## F on Se's site beside a vacancy of Se across the layer in free-standing monolayer 2H-WSe2
HSE06 results
remark: not checked against measurements
binding energy of the complex for neutral defects (> 0 is attractive): 0.28 eV

## gas-phase DI channel e⁻ + PbBr3 → 2e⁻ + PbBr2⁺ + Br
CCSD(T)//ωB97X-D3(BJ) results
remark: not checked against measurements
thermodynamic threshold (T = 0 K): 10.13 eV

## dimerized Si(100) (2×1) fully covered by OH/H pairs, one per dimer, with the OH groups in line along one side of the row, Cl atom (bonded to Si of the surface) of reacted SiHCl3 (split into Cl2H2OSi (with OH from the slab, with no bond to the surface) and Cl (on Si)), coverage = 0.85/nm2
r2SCAN ΔSCF on r2SCAN+rVV10 geometries results
remark: its lab check passed, but had no case like this; other products may be lower
Cl 2p3/2 core-level binding energy (CLBE, from the surface's pre-adsorption vacuum level, aligned to one measured peak): 203.58 eV

## amorphous TiO2 with 4.1×10¹⁴ OH/cm², reaction O-H* + Hf(NMe2)4 → O-Hf(NMe2)3* + HNMe2 (Hf(NMe2)4 = tetrakis(dimethylamido)hafnium) at a full inhibitor layer of 3-hexyne (bound by hexyne + H* → C6H11*; 2.7 per nm²), less one molecule per cell,, supercell area of 1.46 nm²
rev-vdW-DF2//r2SCAN+rVV10 results
remark: not checked against measurements; one patch of a glass that a learned potential made; the separated products may be too high
overall energy change of reaction from isolated reactants to isolated products: -1.54 eV

## Ge, fluorine–vacancy complex (F_{i}–Vac_{Ge}), total magnetization (μB): 1 for q = 0, 2 for q = -1
DD-r2SCAN results
remark: the spin is unsure; such values missed their lab check
full width at half maximum of the emission band at 0 K for electron capture at charge 0: 0.07 eV
PL band width W(0 K) for hole capture by the -1 state: 0.05 eV

## Ti + Mn system (two neutral atoms in free space), lowest state found, referenced to the free atoms
scalar-relativistic r2SCAN results
remark: not checked against measurements; r2SCAN's free Ti atom has a configuration that isn't the lowest in CCSD(T)
V(r = 0.8 Å): 153.0 eV
V(r = 0.9 Å): 86.64 eV
V(r = 1 Å): 49.20 eV
V(r = 1.1 Å): 26.85 eV
V(r = 1.2 Å): 13.46 eV
V(r = 1.3 Å): 5.829 eV

## amorphous Si3N4 with 4.3 F and 4.3 NH per nm², etch step (*N)2SiF2 + HF(g) + NH3(g) → (*N)SiF3 + *NH + NH3(g) (HF breaking the Si-N back bond, with NH3 as the proton's relay; once the site has reacted with 1 HF), at the Si that starts bonded to F at 1.58, F at 1.58, N at 1.72 and N at 1.74 Å, whose 1.72 Å bond breaks, 1.16 nm² cell
HSE06-D3(BJ)//r2SCAN+rVV10 results
remark: not checked against measurements; a lower adsorbed state, with the proton already passed, may exist; one patch of a glass that a learned potential made; one site of one small amorphous model; the surface is metastable, as it has a lower form
coadsorption energy E_coads of both reactant molecules (negative = bound): -1.22 eV

## InGaZnO4 (space group P2/m), gallium vacancy defect (Vac_{Ga}), Ga and Zn ordered in rows, charge -3, atom: Zn with 5 O at 1.96 to 2.09 Å, 3.0 Å from the defect
HSE06 ΔSCF on r2SCAN geometries results
remark: such values missed their lab check, which had only other elements
Zn 2p BE shift vs. pristine crystal: -1.37 eV

## wurtzite-type GaN with yttrium substituted on 16.7% of the cation sites, no applied stress, one SQS realization with cell contents Ga40Y8N48
r2SCAN+rVV10 results
remark: not checked against measurements
low-frequency dielectric constant for E ⊥ c, clamped cell: 10.64
static dielectric constant parallel to c at constant strain, ε∥^S: 12.55

## ZrO2(-111) (monoclinic, hydroxylated, bridging OH at 4.5 nm⁻²), C atom (in C7H11HfN; bonded to H, 2 C and Hf; one of 5 alike) of the adsorbed product of the step O-H* + O-Hf(C5H5)(NMe2)2* → (O)2Hf(C5H5)(NMe2)* + HNMe2 (earlier: HfCp(NMe2)3 binds at O-H and loses NMe2 as HNMe2), coverage = 0.75/nm2
HSE06 ΔSCF on r2SCAN+rVV10 geometries results
remark: its lab check passed, but had no case like this; the product may have lower forms
C 1s core-level binding energy (CLBE, from the surface's pre-adsorption vacuum level, aligned to one measured peak): 289.60 eV

## a-Ta2O5 sandwiched between two TiN(001) electrodes
HSE06 results
remark: one small model of the interface
areal density of electrons transferred to the electrode (Bader): -1.51 per nm²

## HF2⁻ attack on Ge(OH)3-OH in aqueous solution with Ge–O bond cleavage, associative pathway, 3 additional explicit waters, etchant concentration 1 mol/L
PBE0-D3(BJ)/SMD//B3LYP-D4 results
remark: this method missed its lab check; the change with temperature is unreliable
log10(k_Eyring/s⁻¹) per bond at 80 °C with 1 mol/L etchant: 6.8

## O interstitial in amorphous In-Ga-Zn-O (In:Ga:Zn = 2:1:1), at a site where it rests at charge 0 as a peroxide ion, with O bonded to In at 2.25 Å, In at 2.38 Å, In at 2.43 Å, and O bonded to In at 2.27 Å, Ga at 2.34 Å, In at 2.47 Å, Fermi level at the conduction band minimum, against ½O2
DD-PBE0 results
remark: a learned potential made the glass; not checked against measurements, and a related check on crystals missed; one site in one model
charged-state formation energy (q = 0): 0.76 eV

## amorphous Ga2O3, Ga atom (bonded to 4 O; 3.79 Å from the defect) at an O vacancy holding two H (charge 0; as two H on metals; the missing O was bonded to 3 Ga; nearest metals Ga at 1.8 Å, Ga at 1.8 Å, Ga at 2.5 Å, Ga at 3.1 Å and Ga at 3.5 Å)
r2SCAN results
remark: such values missed their lab check; a learned potential made the glass; the sign means little, as η is near 1
⁷¹Ga quadrupole coupling constant (C_Q): -12.3 MHz
EFG asymmetry parameter η: 0.98

## atomic Zn adsorbed on Rh(111)
r2SCAN+rVV10//rev-vdW-DF2 results
remark: the same calculation in rev-vdW-DF2 missed its lab check on binding energies; the slab's lower magnetic state isn't used
harmonic free energy of adsorption at 10 Pa and 200 °C: -1.16 eV
harmonic free energy of adsorption at 10 Pa and 300 °C: -0.96 eV
harmonic free energy of adsorption at 10 Pa and 400 °C: -0.76 eV

## model native oxide of Cu: Cu2O(100), bridging OH coverage 5.6 per nm², reaction Ru(tmm)(CO)3 → Ru(tmm)(CO)2* + CO (Ru(tmm)(CO)3 = tricarbonyl(trimethylenemethane)ruthenium) at a full inhibitor layer of acetic acid (bound by AcOH + OH* → C2H3O2* + H2O; 5.6 per nm²), less one molecule per cell,, supercell area of 1.43 nm²
r2SCAN+rVV10 results
dTS(Ru–O), reacting atoms: 2.58 Å
dTS(Ru–C), reacting atoms: 2.77 Å

## Mg single atom + V_S(top) + V_S(bottom), nearest pair, in free-standing 1T-TiS2 monolayer
RPBE on r2SCAN+rVV10 geometries results
remark: the same calculation in r2SCAN+rVV10 missed its lab check; the empty opening is metastable
binding energy at the most stable site, relative to the free atom (positive = bound): 1.52 eV
saddle-point energy for permeation relative to the free atom: -0.24 eV
lowest-energy-site energy with respect to an adatom on the pristine monolayer: 0.60 eV
energy of the penetration transition state referenced to the adatom on the pristine sheet: 1.88 eV

## gas-phase reaction Rh(acac)(cod) + NH3 → Rh(NH2)(cod) + Hacac, acac: acetylacetonato, cod: 1,5-cyclooctadiene
CCSD(T)//PBE0-D3(BJ) results
remark: not checked against measurements
heat of reaction at 298 K (ΔH, negative if exothermic): 184.2 kJ mol⁻¹

## bare Ru(0001), band of the N-H stretch of NH bonded to C and Ru (one mode per cell) at the reacting site after the step aniline → NHPh* + H* (aniline dissociates at a bond to H), 1.0 nm² cell
PBEsol results
remark: the product may have lower forms
avg. bond length (stretching bonds): 1.031 Å

## Ir (space group Fm-3m), in uniaxial strain normal to (100), lateral lattice held
r2SCAN results
σ_true at 1.2% tensile strain: 7.33 GPa
σ_true at 3% tensile strain: 17.3 GPa
σ_true at 6% tensile strain: 31.3 GPa
σ_true at 9% tensile strain: 42.0 GPa

## bare Cu(111) surface, reaction Ru(EtCp)2 → C14H17Ru* + H* (by C-H scission; Ru(EtCp)2 = bis(ethylcyclopentadienyl)ruthenium) at a full inhibitor layer of CF3COOH (bound by CF3COOH → C2O2F3* + ½ H2; 6.1 per nm²), less one molecule per cell,, supercell area of 1.48 nm²
r2SCAN+rVV10 results
remark: not checked against measurements; the adsorbed precursor is ionized, so this holds only at about one per cell
transition-state energy relative to the adsorbed state: 1.59 eV

## gaseous H2S2, name: disulfane
ωB97X-D3(BJ) results
energy of zero-point vibrations: 0.515 eV

## Al- and Nb-codoped o-HfO2 (Pca2₁), Al at 6.25% and Nb at 6.25% of the cation sublattice, fully relaxed, one Hf28Al2Nb2O64 SQS, uniform switching through the tetragonal P4_2/nmc structure
r2SCAN+rVV10 results
remark: the tetragonal structure is distorted
V‡ per cation site: 33.24 Å³
calculated electronic band gap (at the transition state): 3.70 eV

## gas-phase dissociative ionization e⁻ + AlMe(SH) → AlMe⁺ + SH + 2 e⁻
ωB97M-V//ωB97X-D3(BJ) results
remark: not checked against measurements
thermodynamic threshold (T = 0 K): 10.17 eV